Simulation summary

Calculations on Al(CH₂CHCH₂)(N(CH₃)₂)/NiAl(100) (Al-terminated) with RPBE//rev-vdW-DF2 (remark: the same calculation in rev-vdW-DF2 missed its lab check) yield a formation energy (against Al(s), CH4(g), NH3(g) and H2(g)) of 4.19 eV.
Calculations on CCHCHC adsorbed on Al-terminated Ni2Al3(10-11) with RPBE//rev-vdW-DF2 (remark: the same calculation in rev-vdW-DF2 missed its lab check) yield a formation energy (against CH4(g) and H2(g)) of 5.69 eV.
With optB88-vdW//rev-vdW-DF2, we obtain for SiI₂CH₃(ads) on Mo₅Si₃(110) with Si termination (remark: the same calculation in rev-vdW-DF2 missed its lab check; some starts fell apart, so it may be short-lived) a formation energy (against CH4(g), SiH4(g), HI(g) and H2(g)) of -2.61 eV.
Calculations on N(CH3)2 adsorbed on Al/Co-terminated CoAl(110) precovered with 14.3 Al per nm² (0.91 nm² cell) with RPBE//rev-vdW-DF2 (remark: the same calculation in rev-vdW-DF2 missed its lab check on clean surfaces) yield a formation energy (against CH4(g), NH3(g) and H2(g)) of 1.29 eV and a change in adsorption energy from the clean surface (positive if weaker) of -1.18 eV.
Calculations on near-interface O vacancy in Al₂O₃/Si(001) (1.0 Å into the amorphous Al2O3 from interface 2, the lower (001) face of Si against Al2O3, at a site bonded to 2 Al + 1 Si, Fermi level at the VBM of Si, against O2 molecules) with HISS (remark: one site in one model; a nearby site is lower; a lower state of another sort isn't counted; not checked against measurements) yield a formation energy (charge 0) of 4.84 eV.
With hybrid DFT (HSE06), we obtain for interstitial oxygen close to the interface of o-Hf₀.₅Zr₀.₅O₂(100) with amorphous Al₂O₃ (4.4 Å into the amorphous Al2O3 from interface 1, bonded to 3 Al at charge 0, bonded to 3 Al at charge -2, Fermi level at the VBM of orthorhombic Hf0.5Zr0.5O2, against O2 molecules) (remark: one site in one model; a charge may be bound only by the small cell; its depth differs with its charge; not checked against measurements) a formation energy (charge -1) of 3.71 eV.
Calculations on a Si vacancy near the interface of Si4O5N2 on Si(001) (2.1 Å into the Si from interface 1, at a site bonded to 4 Si, Fermi level at the VBM of Si, against Si) with DFT (r2SCAN) (remark: one site in one model; a nearby site is lower; a lower state of another sort isn't counted; a broken-symmetry spin state; not checked against measurements) yield a formation energy (charge 0) of 3.62 eV.
With DFT (r2SCAN), we obtain for the La-for-Si substitution in the near-interface region of SiO₂ on polar-oriented 4H-SiC (0.9 Å into the 4H-SiC from interface 2, the C face, (000-1), of 4H-SiC against SiO2, at a site bonded to 4 C, Fermi level at the VBM of 4H-SiC, against double hcp La and Si) (remark: one site in one model; includes a wider rearrangement of the stack; not converged with the cell's size; not checked against measurements) a formation energy (charge -2) of 8.96 eV.